{"compound": "C2I4O2Pt2", "space_group": "C2/c", "system": "at 1 gigapascals", "method": "rev-vdW-DF2", "volume per atom [Å³/atom]": 26.6}